First-principles data

Q: What does rev-vdW-DF2 give for the BH(a) → B(a) + H(a) dissociation step on the Rh(100) facet (remark: the saddle is mainly another motion than the bond's breaking)?
A: The B-H bond length in the transition state (breaking bond) is 1.41 Å, the ν‡ (magnitude of the imaginary frequency, fixed slab) is 177 1/cm, the net Bader charge of the adsorbate at the transition state is 0.11 e and the E<sub>ZPE</sub>(TS) − E<sub>ZPE</sub>(IS) is -0.01 eV.